Computed values

a single Ir adatom at an A step (with a square microfacet) of Cu(111); transition-state theory on RPBE with r²SCAN+rVV10's prefactor (remark: the same calculation in r2SCAN+rVV10 missed its lab check on barriers; the adatom is metastable, as it's lower once it enters or rearranges the surface); terrace site-to-site jump frequency per path at 25 °C: 7.3e+09 s⁻¹; terrace site-to-site jump frequency per path at 100 °C: 2.3e+10 s⁻¹; terrace site-to-site jump frequency per path at 250 °C: 8.2e+10 s⁻¹